First-principles data

| Compound | Symmetry | Case | Method | Remark | Result |
|---|---|---|---|---|---|
| InGaSb | P63/mmc | - | rev-vdW-DF2 | doubtful: the cell and its end members may not have kept one structure | ΔE_mix vs. P63/mmc In2Sb and P63/mmc Ga2Sb 6.403 meV per atom |
| HgCd3S2Te2 | P3m1 | +2% uniaxial strain along [0001] | DFT-r2SCAN | - | energy difference ΔE with respect to the unstrained lattice 2.243 meV per atom; axial stress under uniaxial loading (tensile positive) 1.186 GPa |
| Pb2SnPd6Ca3 | Immm | - | MACE-MPA-0 (machine-learned potential) | - | E_f -0.61 eV per atom |
| GaZn3AlSe6 | R3m | - | PET-OMAD-S+D3(BJ) (machine-learned potential) | - | Voigt–Reuss–Hill shear modulus 23.92 GPa; E_Hill 63.67 GPa; C11 102.7 GPa; C12 47.95 GPa; C13 38.89 GPa; C33 107.6 GPa |
| Zn2Zr3HfN2 | Cm | - | BEEF-vdW | - | calculated energy band gap 0.00 eV |
| AlGaBP3 | Imm2 | - | DFT-PBEsol | - | mean atomic volume 17.1 Å³/atom |
| HfTiSi2S8 | I-4m2 | - | DFT (LDA) | doubtful: it includes the strain energy of another functional's geometry | E_f -1.03 eV per atom |
| PdPtHf4 | P4/mmm | - | MACE-MPA-0 (machine-learned potential) | - | lowest zone-center optical phonon frequency (negative if imaginary) 60.63 cm⁻¹ |